formula & functional & result \\
\hline
the gas-phase protolysis Sn(CH3)3Cl + HCl → Sn(CH3)2Cl2 + CH4 & ωB97X-D3(BJ) & activation entropy at 298 K and 1 bar (from separated reactants, singlet path) -145.1 J/(mol K); zero-point contribution to the activation enthalpy (from separated reactants, singlet path) 1.7 kJ/mol \\
ligand redistribution IrCl3(g) + SiH2I2(g) → IrCl2I(g) + SiH2ClI(g) & ωB97X-D3(BJ) & activation entropy at 298 K and 1 bar (from separated reactants, triplet path) -187.6 J/(mol K); zero-point contribution to the activation enthalpy (from separated reactants, triplet path) 3.7 kJ/mol \\